Calculated properties

* Ti3Pt4Sb4 (space group I-42m): r²SCAN cell volume per atom 21.3 Å³/atom
* Sc2Y3Ge3 (0001) (space group No. 193): r²SCAN r2SCAN E_ads(CH4, molecular) -0.35 eV
* PuNi3-type Ni3Pr (0001): r²SCAN E_vac − EF 2.84 eV
* Li4Ni2Fe5O12 (space group P21): r2SCANh (remark: the magnetic order is undecided) maximum local magnetic moment 3.95 μB, μ_0M_s 0.44 T, E(lowest non-FM order) − E(FM) -100 meV per magnetic atom
* Al16CaSr7Si16O64 (space group No. 147): r²SCAN density ρ 3.01 g cm⁻³, energy relative to competing phases 8 meV per atom, cohesive energy Ec 6.42 eV per atom
* ZnLa2Ge3 (space group No. 44): r²SCAN average formation energy E_f for a vacancy set 0.99 eV
* IrY3O (space group No. 63): r²SCAN density ρ 7.76 g cm⁻³, energy relative to competing phases 82 meV per atom, cohesive energy Ec 6.15 eV per atom, density of states at the Fermi level 0.59 per eV per atom
* Ta4Ca5O15 (space group No. 165): r²SCAN K0 154 GPa
* monoclinic Dy2O3: r²SCAN (remark: 4f levels left out) theoretical energy band gap 4.59 eV; vs measured: Dy2O3 (Ia-3): band gap = 4.8 eV
* Nb2CBi2 (0001) (space group No. 166): r2SCAN+D4 E_vac − EF 4.09 eV
* Y4BeI5 (space group C2/m): r²SCAN theoretical energy band gap 0.00 eV
* Zr2CTe (space group No. 194): DFT-LDA K0 156 GPa